1. TaP (I41md), -1.6% uniaxial strain along [110]: r2SCAN min. optical phonon freq. at Γ (imag. as negative) 142.1 cm^-1
2. In2Te2BrI (Cm, no. 8): LDA min. optical phonon freq. at Γ (imag. as negative) 19.82 cm^-1
3. InAl3P3As (Pm, no. 6), at the lattice parameters of GaAl3P3As: HSE06 min. optical phonon freq. at Γ (imag. as negative) 57.81 cm^-1
4. CsKNaSb (P-3m1, no. 164), under uniaxial strain of -1.5% in the [11-20] direction: HSE06 min. optical phonon freq. at Γ (imag. as negative) 34.01 cm^-1
5. Sc10CuAu (I4/mmm, no. 139): PET-OMat-S (machine-learned potential) min. optical phonon freq. at Γ (imag. as negative) 45.77 cm^-1
6. Zr2PdSi2 (Immm, no. 71): MACE-MPA-0 (machine-learned potential) min. optical phonon freq. at Γ (imag. as negative) 109.7 cm^-1
7. SrPdCuGe2 (I-4m2), at 16 GPa: r2SCAN min. optical phonon freq. at Γ (imag. as negative) 70.00 cm^-1
8. ZrTiPd (P4/nmm, no. 129): optPBE-vdW min. optical phonon freq. at Γ (imag. as negative) 83.72 cm^-1
9. barium metaphosphate (P-31m, no. 162): r2SCAN min. optical phonon freq. at Γ (imag. as negative) 101.8 cm^-1, direction-averaged optical dielectric constant 3.087, long-wavelength index of refraction (isotropic average) 1.757, birefringence n∥ − n⊥ relative to the optic axis 0.002 [expt.: BaP2O6 (amorphous): refractive index = 1.5899 (at 546.06 nm, melt-quenched glass)]
10. La2Pt4ZnAg3 (C222), +2% biaxial strain in the (100) plane: r2SCAN min. optical phonon freq. at Γ (imag. as negative) 39.98 cm^-1
11. Th3P4-type zirconium(IV) nitride: HSE06 min. optical phonon freq. at Γ (imag. as negative) 131.9 cm^-1
12. CaZrBi2 (R-3m, no. 166), under uniaxial strain of +2.4% in the [1-100] direction: HSE12s min. optical phonon freq. at Γ (imag. as negative) 87.06 cm^-1
13. alpha-VIr (Cmmm, no. 65), under uniaxial strain of +2.4% in the [010] direction: LDA min. optical phonon freq. at Γ (imag. as negative) 117.9 cm^-1
14. LaH2Br (R-3m), at 4.5 GPa: rVV10 min. optical phonon freq. at Γ (imag. as negative) 51.82 cm^-1
15. LiSrAs (P-6m2, no. 187): PBEsol min. optical phonon freq. at Γ (imag. as negative) 94.52 cm^-1
16. cubic zirconium trialuminide: EAM (force field) min. optical phonon freq. at Γ (imag. as negative) 91.91 cm^-1
17. CdSb2 (I4122, no. 98), ε_biax = +0.75% in the (110) plane: MACE-MPA-0 (machine-learned potential) min. optical phonon freq. at Γ (imag. as negative) 29.62 cm^-1
18. cubic diamond (carbon), shear strain of +1.5% between the [110] and [001] directions: r2SCAN min. optical phonon freq. at Γ (imag. as negative) 1303 cm^-1, direction-averaged lattice contribution to the thermal conductivity at 300 K 2339 W/(m·K), average κL at 300 K (isotopically pure) 3356 W/(m·K) [expt.: C (diamond, Fd-3m): thermal conductivity = 2100 W/(m K) (298 K, CVD-grown)]
19. AgSeF6 (Fm-3m, no. 225): HSE06 min. optical phonon freq. at Γ (imag. as negative) 34.96 cm^-1
20. CuAlSnSe4 (I-4, no. 82), ε_biax = -2% in the (001) plane: LDA min. optical phonon freq. at Γ (imag. as negative) 67.09 cm^-1
21. Ag2ZnSiO4 (Pc, no. 7), ε_biax = -1.5% in the (001) plane: r2SCAN min. optical phonon freq. at Γ (imag. as negative) 37.65 cm^-1
22. tricobalt nitride (P6322, no. 182): r2SCAN (remark: doubtful) min. optical phonon freq. at Γ (imag. as negative) -673.5 cm^-1
23. antifluorite magnesium silicide, at 3 gigapascals: SG4 min. optical phonon freq. at Γ (imag. as negative) 277.8 cm^-1
24. scheelite-type barium tungstate, ε_biax = -3% in the (001) plane: PBEsol min. optical phonon freq. at Γ (imag. as negative) 52.88 cm^-1, direction-averaged optical dielectric constant 3.598, long-wavelength index of refraction (isotropic average) 1.897, birefringence n∥ − n⊥ relative to the optic axis 0.005 [expt.: unstrained BaWO4 (tetragonal, I41/a): refractive index = 1.84 (at 1064 nm)]
25. antiperovskite Sr3SnO (Pm-3m, no. 221), under uniaxial strain of +0.8% in the [001] direction: AM05 min. optical phonon freq. at Γ (imag. as negative) 82.33 cm^-1
26. Sr2CdO3 (Imm2, no. 44), ε_biax = +2.4% in the (001) plane: SevenNet-l3i5 (machine-learned potential) min. optical phonon freq. at Γ (imag. as negative) 86.41 cm^-1
27. RbKSb2S4 (C2, no. 5), under biaxial strain of +1.6% in the (001) plane, other dimensions fixed: r2SCAN min. optical phonon freq. at Γ (imag. as negative) 40.52 cm^-1
28. half-Heusler VFeSb, ε_biax = -0.8% in the (001) plane: PBEsol min. optical phonon freq. at Γ (imag. as negative) 215.8 cm^-1
29. Mg2AsP7 (P1, no. 1), ε_biax = -1% in the (001) plane: PBEsol min. optical phonon freq. at Γ (imag. as negative) 112.8 cm^-1
30. Ta3As (Pm-3n, no. 223), at the lattice parameters of V3As: PBEsol min. optical phonon freq. at Γ (imag. as negative) 158.7 cm^-1
31. Ga4CO4 (I-4, no. 82): PBEsol min. optical phonon freq. at Γ (imag. as negative) 150.9 cm^-1, direction-averaged optical dielectric constant 4.472, long-wavelength index of refraction (isotropic average) 2.115, birefringence n∥ − n⊥ relative to the optic axis 0.049
32. MgIn3O (Pm-3m): MACE-MPA-0 (machine-learned potential) min. optical phonon freq. at Γ (imag. as negative) 54.47 cm^-1